Calculated properties

r²SCAN+rVV10 run on C18H9Cl3N6O3 (P-1) finished: ⟨V_Bader⟩(C) = 8.9 Å³, ⟨V_Bader⟩(H) = 6.2 Å³, ⟨V_Bader⟩(O) = 14.2 Å³, ⟨V_Bader⟩(N) = 15.9 Å³, ⟨V_Bader⟩(Cl) = 30.7 Å³
r²SCAN run on Zr2AuZn6 (P-3m1) finished: ⟨V_Bader⟩(Zr) = 16.4 Å³, ⟨V_Bader⟩(Au) = 22.1 Å³, ⟨V_Bader⟩(Zn) = 15.3 Å³